First-principles data

Crystal & Case & Functional & Remark & Si–Br distance (attacked atom to the molecule's Br) [angstrom] \\
\hline
silicon-rich hydrogenated amorphous silicon nitride (SiN:H) with 13% H (modelled as Si52N56H16) & reaction Si-H + HBr → Si-Br + H2 of one molecule with one Si-H bond, at one 1.48 Å bond picked as typical, with the attacked Si bonded to 1 H and 3 N, and the leaving H to 1 Si, in the product & r²SCAN+rVV10 & the glass is a bond-switching model; the molecule splits at another bond first & 2.23 \\